| Crystal | Space group | System | Functional | Remark | Theoretical band gap [eV] | measured |
|---|---|---|---|---|---|---|
| Cr<sub>3</sub>WB<sub>4</sub> | Pc | - | r²SCAN | - | 0.00 | - |
| BaLi<sub>4</sub>Sb<sub>2</sub> | R-3m | - | r²SCAN | - | 0.86 | - |
| BiSb<sub>3</sub>S<sub>6</sub> | C2/c | - | HSE | - | 0.00 | - |
| Cr<sub>3</sub>PtAu<sub>4</sub> | P2/m | -1.2% uniaxial strain along [100] | HSE | - | 0.00 | - |
| AgNi<sub>2</sub>IO<sub>6</sub> | R3 | -1% biaxial strain in the (0001) plane | HSE | not the ground state | 2.13 | - |
| ReRu<sub>2</sub>Sb | I4/mmm | - | PBEsol+DMFT | - | 0.00 | - |
| CsKNH5 | Cm | - | optB88-vdW | - | 3.21 | - |
| RuGa<sub>2</sub> | Fddd | on the lattice of FeGa2 | HSE | - | 0.80 | unstrained RuGa2 (Fddd): optical gap = 0.85 eV (298 K) |
| Li2CN2 | I4/mmm | +0.5% biaxial strain in the (001) plane | optB88-vdW | - | 3.61 | - |
| CaBaGeS4 | P2_1/m | ε_[100] = -1%, uniaxial | HSE | - | 3.53 | - |
| Rh<sub>2</sub>Al<sub>3</sub> | P-3m1 | - | AM05 | - | 0.00 | - |
| FeCoNi<sub>2</sub> | I4/mmm | -1.2% biaxial strain in the (001) plane | AM05 | - | 0.00 | - |